First-principles data

PBEsol gives the (110) surface of FeCo2Pt3Ni2 (P4mm) (9.4 Å film) a work function φ of 5.2 eV.
r²SCAN+rVV10 predicts that the (100) surface of Mg2Si (P4/nmm) (10.3 Å film) has a work function φ of 3.9 eV.
PBEsol predicts that the tetragonal BaMgAu2Zn (100) surface (I-4m2) (4.3 Å slab) has a work function φ of 2.9 eV.
r²SCAN+SOC predicts that the (110) surface of LaScZn2 (P4/mmm) (4.9 Å film) has a work function φ of 3.2 eV.
HSE06 gives the tetragonal CrNi2 (001) surface (I4/mmm) (21.3 Å slab) a work function φ of 4.3 eV.
r2SCAN gives a thin film exposing the (100) face of SrPdAuAs2 (thickness: approx. 9 Å, indexing: ordered cell, substitution: Cd for outermost Au) a work function φ of 3.8 eV.
PBEsol gives the (001) surface of Hf2Mo2C3 (C2/m) (5.2 Å film) a work function φ of 4.2 eV.
HSE06 gives the (110) surface of Hf5NbRu4 (P4/mmm) (9.1 Å film) a work function φ of 4.3 eV.
r2SCAN gives the tetragonal Ti2TaNbN4 (100) surface (I4/mmm) (4.3 Å slab) a work function φ of 2.8 eV.
HSE12 predicts that the tetragonal LaPdAuGe2 (100) surface (P4/nmm) (4.4 Å slab) has a work function φ of 4.2 eV.
HSE06 gives the monoclinic Sr2AuCu (010) surface (P2_1/m) (6.7 Å slab) a work function φ of 2.8 eV.
PBEsol gives the (101) surface of Sc3Rh2Al (P4/mmm) (12.3 Å film) a work function φ of 3.7 eV.